Sc5Se4S (space group I4/m), (110) surface, 12.0 Å film; r2SCAN; surface energy σ 0.73 J/m^2
NiGeO3(11-20) slab (space group R-3), 9.9 Å film; r2SCAN; surface energy σ 1.66 J/m^2
ZrTa5Ru6(001) slab (space group P2/m), 13.6 Å film; PBEsol; surface energy σ 2.44 J/m^2
BaCuGa2(001) slab (space group Cmcm), 3.5 Å film; PBEsol; surface energy σ 1.03 J/m^2
VAl12(001) slab (space group Im-3), 7.5 Å film; LDA (remark: doubtful: it includes the strain energy of another functional's geometry); surface energy σ 1.26 J/m^2
Hf5AlPb2(101) slab (space group I4/mcm), 9.8 Å film; HSE03 (remark: doubtful: it includes the strain energy of another functional's geometry); surface energy σ 1.61 J/m^2
NpPt(010) slab (space group Cmcm), 5.1 Å film; rMS-RPBEl (remark: doubtful: it includes the strain energy of another functional's geometry); surface energy σ 1.04 J/m^2
Zr3Ti2N5(010) slab (space group Immm), 6.7 Å film; PBEsol; surface energy σ 1.49 J/m^2